First-principles data

Task: estimate the r2SCAN+rVV10 result for a platinum interstitial (Ptᵢ) in CsScPt₃ [P-3m1].
Answer: binding energy for single-Pt insertion 0.19 eV, ΔV_rel(Pt_i) -57.7 Å^3 and change in the cell's net magnetic moment due to a single platinum interstitial 0.00 Bohr magnetons